DFT results

DD-PBE0 on HSE06 geometries gives a Co$_{\mathrm{Ga}}$ center in wurtzite GaN [P6$_{3}$mc] (charge 0, spin 2, about Cs symmetry, nucleus: Ga with 4 N at 1.94 to 1.95 Å, 3.18 Å from the atom with the most spin, mean of 2 alike, the lower in isotropic coupling's size of 2 such) (remark: the isotropic part lacks core polarization) a ⁶⁹Ga isotropic hyperfine coupling of 1.47 MHz and a ⁶⁹Ga anisotropic hyperfine parameter b (A∥ = a + 2b) of 0.85 MHz.